{"compound": "ZrPtSiGe", "space_group": "Pmn21", "method": "PBE", "average distance from Ge to its 10 nearest neighbors [Å]": 2.857}
{"compound": "Ti4AlSi4Ge3", "space_group": "C2", "method": "r2SCAN", "average distance from Ge to its 10 nearest neighbors [Å]": 2.732, "average distance from Al to its 10 nearest neighbors [Å]": 2.728}